Computed values

| compound | space group | functional | atomic volume [Å^3/atom] |
|---|---|---|---|
| Ni<sub>3</sub>Ga<sub>2</sub>Ge | P6/mmm | DFT (r2SCAN) | 13.9 |
| NbVO<sub>5</sub> | P4 | r2SCAN+rVV10 | 12.9 |
| NiIr<sub>3</sub> | Pm-3m | DFT (r2SCAN) | 13.5 |
| LiCdZnInTe4 | I-4 | DFT (r2SCAN) | 32.4 |
| BeSbAs | P4<sub>1</sub>2<sub>1</sub>2 | DFT (r2SCAN) | 23.0 |
| Bi<sub>2</sub>InO<sub>6</sub> | P4<sub>2</sub>/mnm | r2SCAN+rVV10 | 13.9 |
| CaHgTi<sub>2</sub>O<sub>6</sub> | I-42m | DFT (r2SCAN) | 11.3 |
| HgCdZn | I4mm | r2SCAN+rVV10 | 19.8 |
| Rb6MgTl6Sn6 | R-3 | DFT (r2SCAN) | 38.5 |
| TlIn4Bi3 | I4/mcm | r2SCAN+rVV10 | 28.8 |
| Ti<sub>3</sub>Nb<sub>3</sub>Sb<sub>2</sub> | R32 | r2SCAN+rVV10 | 17.8 |
| TaV<sub>3</sub>O<sub>10</sub> | P4/n | r2SCAN+rVV10 | 12.2 |